crystal; symmetry; theory; in-plane electron mass [m_0]; m*_DOS (electrons) [m_0]; effective density of states in the conduction band at 300 K [cm⁻³]; gap to the next-higher conduction band [eV]; m_h* [m_0]; hole eff. mass (in-plane) [m_0]
Sr₂Sn(Se₄)(OH)₆·6H₂O; P1̄, triclinic; r2SCAN+rVV10; 0.34; 1.5; 4.8e+19; 1.06; 2.6; 1.7